First-principles data

Formula & System & Functional & Remark & Result \\
\hline
clean Si(100)-p(2×2) with buckled dimers & N atom (bonded to 2 C and Hf) of intact adsorbed HfCp(NMe2)3, coverage = 0.85/nm2 & PBEsol ΔSCF on r2SCAN+rVV10 geometries & not checked against measurements; partly dissociated, with a bond stretched by over 18% & N 1s core-level shift (CLS) vs. N bonded to 2 C and Hf in gas-phase CpHf(NMe2)3, averaged over 3 such atoms 0.38 eV \\
2H-AlN & gallium substituting for aluminum adjacent to silicon substituting for aluminum (Ga$_{Al}$–Si$_{Al}$), charge +1, atom: N with 1 Si at 1.77 Å, 2 Al at 1.93 to 1.94 Å and 1 Ga at 2.00 Å, 1.8 Å from the defect & PBEsol ΔSCF on r2SCAN geometries & such values missed their lab check & ΔE$_{B}$(N 1s) relative to the perfect crystal 1.20 eV \\
amorphous HfO2 between TiN(001) electrodes with 5.2 more O per nm² & N atom (bonded to 5 Ti at 2.06 to 2.10 Å; 3.0 Å from the defect's centre; 4.3 Å into the electrode from the electrode's other outer plane) at an N vacancy (4.3 Å into the electrode from the electrode's outer plane) in a stack & r2SCAN ΔSCF & atoms' shifts narrowly missed their lab check; one small model of the interface; the stack has a lower, rebuilt form; includes a wider rearrangement of the stack & defect-induced shift in the N 1s binding energy of the same atom -0.67 eV \\
W(110) slab with a p(2×1) array of O adatoms in threefold-coordinated hollows (½ monolayer) & N atom (in C2H6N; bonded to 2 C, and to 2 W of the surface) of the adsorbed product of the step Hf(NMe2)4 → Hf(NMe2)3* + NMe2*, coverage = 0.88/nm2 & RPBE ΔSCF on r2SCAN+rVV10 geometries & not checked against measurements; the product may have lower forms & vacuum-referenced N 1s binding-energy shift (work function of the adsorbate-free surface added) vs. N bonded to 2 C and Hf in gas-phase tetrakis(dimethylamino)hafnium 0.53 eV \\